DFT results

- monoclinic NaGe$_{2}$VO$_{6}$ (space group C2/c), at 600 K: r2SCAN+U lattice thermal conductivity within one 100 nm grain (a) 2.0 W/(m K), lattice thermal conductivity within one 100 nm grain (b) 2.2 W/(m K), lattice thermal conductivity within one 100 nm grain (c) 3.0 W/(m K)
- C11b WSi$_{2}$: HSE06 + SOC undoped conductivity over relaxation time (300 K) 140 ×10¹⁸ per Ω m s, undoped conductivity over relaxation time (600 K) 150 ×10¹⁸ per Ω m s, undoped conductivity over relaxation time (900 K) 150 ×10¹⁸ per Ω m s
- orthorhombic perovskite YCoO$_{3}$: r2SCAN+U (remark: without LO-TO splitting) highest zone-center phonon frequency 680 cm⁻¹
- orthorhombic HfCoAs (space group Pnma), electrons as charge carriers: r2SCAN + SOC (remark: The undoped crystal's own electrons and holes change the coefficient by 10 μV/K or more up to 10²⁰ per cm³ at 300 K, up to 10²¹ at 600 K and up to 10²¹ at 900 K, and the second set's often at heavier doping and lower temperature too. Those values hang on the overlap, and on giving electrons and holes the same relaxation time. r2SCAN can close a real gap. HSE06 gives these bands no gap) Seebeck coefficient at 300 K (doping 1e+18 per cm³) -33 μV/K, Seebeck coefficient at 300 K (doping 1e+19 per cm³) -35 μV/K, Seebeck coefficient at 300 K (doping 1e+20 per cm³) -48 μV/K, Seebeck coefficient at 300 K (doping 1e+21 per cm³) -32 μV/K
- orthorhombic MgNi$_{2}$O$_{3}$ (space group Immm), at 300 K: r2SCAN+U lattice thermal conductivity within one 100 nm grain (a) 16 W/(m K), lattice thermal conductivity within one 100 nm grain (b) 14 W/(m K), lattice thermal conductivity within one 100 nm grain (c) 11 W/(m K)
- tetragonal Rb$_{2}$In$_{3}$ (space group I4/mmm): DFT-r2SCAN rms displacement along one axis at 0 K (Rb) 0.065 Å, rms displacement along one axis at 0 K (In) 0.052 Å
- cubic RhAsSe (space group P2$_{1}$3), at 600 K: DFT-r2SCAN median free path (heat carriers) 32 nm, median speed (heat carriers) 2.8 km/s, median lifetime (heat carriers) 12 ps
- tetragonal Sc$_{2}$SiO$_{5}$ (space group I4$_{1}$/amd): DFT-r2SCAN vibrational free energy (50 K) 80 meV/atom, vibrational free energy (100 K) 80 meV/atom, vibrational free energy (200 K) 73 meV/atom, vibrational free energy (298 K) 60 meV/atom, vibrational free energy (600 K) -13 meV/atom, vibrational free energy (1000 K) -164 meV/atom
- monoclinic ReO$_{2}$F$_{3}$ (space group P2$_{1}$/c), electrons as charge carriers: HSE06 + SOC (remark: The electrons are so heavy that they may hop rather than move in bands, which the calculation assumes) Seebeck coefficient at 300 K (doping 1e+18 per cm³) -795 μV/K, Seebeck coefficient at 300 K (doping 1e+19 per cm³) -597 μV/K, Seebeck coefficient at 300 K (doping 1e+20 per cm³) -398 μV/K, Seebeck coefficient at 300 K (doping 1e+21 per cm³) -198 μV/K
- tetragonal CuAuAl$_{2}$Te$_{4}$ (space group I$\bar{4}$), electrons as charge carriers: HSE06 + SOC Seebeck coefficient at 600 K (doping 1e+18 per cm³) -332 μV/K, Seebeck coefficient at 600 K (doping 1e+19 per cm³) -163 μV/K, Seebeck coefficient at 600 K (doping 1e+20 per cm³) -126 μV/K
- Cu2ZnSiSeS3 (space group Cm): DFT-HSE06 electronic permittivity 6.32, refractive index 2.51, birefringence 0.071, reflectance below the gap 0.186, electronic polarisability 22.8 Å³ per formula unit
- orthorhombic Nb$_{14}$S$_{5}$ (space group Pnma): DFT-r2SCAN rms displacement along one axis at 298 K (Nb) 0.061 Å, rms displacement along one axis at 298 K (S) 0.065 Å
- γ2-Mn5Al8 (space group R3m): DFT-r2SCAN highest mode slope 6.8 cm-1/GPa, highest mode Gruneisen parameter 1.46, least Gruneisen parameter of modes from 50 cm-1 1.24, bulk modulus 86 GPa
- orthorhombic Sr$_{2}$YGaS$_{5}$ (space group Cmc2$_{1}$): DFT-r2SCAN highest polar longitudinal frequency 406 cm-1
- Cu2WSe4 (space group P-42m), electrons: HSE06 + SOC highest power factor over relaxation time (300 K) 8.0 ×10¹⁰ W/(m K² s), highest power factor over relaxation time (600 K) 22 ×10¹⁰ W/(m K² s), highest power factor over relaxation time (900 K) 33 ×10¹⁰ W/(m K² s)
- monoclinic Li$_{2}$MnSiO$_{4}$ (space group Pc), at 600 K: r2SCAN+U frequency below which heat is carried in 100 nm grains (50%) 76 cm-1, frequency below which heat is carried in 100 nm grains (90%) 197 cm-1